Calculated properties

Crystal & Symmetry & Method & Remark & net spin moment [μB/atom] & measured \\
\hline
KInAt$_4$ & I4$_1$/a & DFT-r2SCAN & - & 0.00 & - \\
GaVO$_4$ (gallium vanadate) & C222$_1$ & r²SCAN+U & - & 0.00 & - \\
CeNiSi$_2$ & Cmcm & DFT-r2SCAN & - & 0.00 & - \\
chalcopyrite-type LiPN$_2$ & - & DFT-r2SCAN & - & 0.00 & - \\
Ba$_3$GeSe & Cmcm & r²SCAN+rVV10 & - & 0.00 & - \\
TlYSe$_2$ & R$\bar{3}$m & DFT-r2SCAN & - & 0.00 & - \\
SBr$_2$ (sulfur dibromide) & Cc & r²SCAN+D4 & - & 0.00 & - \\
LaPdAuInSn & P4/nmm & DFT-PBE & - & 0.00 & - \\
Sr2NdFe3O9 & P-3c1 & r²SCAN+U & 4f moments left out & 0.00 & - \\
MgWO$_4$ (magnesium tungsten oxide) & P6$_3$mc & DFT-HSE06 & - & 0.00 & - \\
Si$_2$O$_3$Cl$_2$ & P321 & optB86b-vdW & - & 0.00 & - \\
Au2 Cs1 Li1 Te2 & #66 & DFT-r2SCAN & - & 0.00 & - \\
BaSrCaZn3 & Amm2 & DFT-r2SCAN & - & 0.00 & - \\
rutile platinum(IV) oxide & - & r²SCAN+rVV10 & - & 0.00 & - \\
La$_4$Eu$_3$Rh$_4$Te$_5$ & R$\bar{3}$m & DFT-PBE & - & 0.43 & - \\
LaYNiO$_4$ & Cmc2$_1$ & DFT-r2SCAN & - & 0.00 & - \\
Ta$_2$O$_3$Br$_4$ & I4$_1$32 & DFT-r2SCAN & - & 0.00 & - \\
NiFeVO$_4$ & Imma & DFT-r2SCAN & - & 0.14 & NiFeVO4 (spinel, Fd-3m): saturation moment per atom = 0.1 μB (0 K) \\
MgNi8 & Cmmm & DFT-r2SCAN & - & 0.55 & - \\
BaAcScHfO6 & P-1 & DFT-r2SCAN & - & 0.00 & - \\
AuBrF & C2/m & rev-vdW-DF2 & - & 0.00 & - \\
CuScP$_2$Se$_6$ & P31c & DFT-PBE & - & 0.00 & - \\
PuCoAl & P$\bar{6}$2m & DFT-r2SCAN & - & 1.47 & - \\
ordered Na$_{0.5}$Li$_{0.5}$AuS$_2$ & C2/m & DFT-HSE06 & - & 0.00 & - \\
Cs$_2$TaBr$_6$ & Fm$\bar{3}$m & r²SCAN+rVV10 & - & 0.11 & - \\
CaCuAs & P63/mmc & DFT-PBE & - & 0.00 & - \\
CrTiO$_4$ & Pmn2$_1$ & r²SCAN+U & the magnetic order is undecided & 0.33 & - \\
BaPtTe2 & Cmcm & DFT-HSE06 & - & 0.00 & - \\
Be$_4$Ti$_3$O$_8$ & C2/m & DFT-PBE & - & 0.00 & - \\
MoSb2O6 & Fmm2 & r²SCAN+D4 & - & 0.00 & - \\
ThTi$_2$N$_4$ & Pbcm & DFT-r2SCAN & - & 0.00 & - \\
KTl$_2$MoF$_6$ & Fm$\bar{3}$m & r²SCAN+U & - & 0.30 & - \\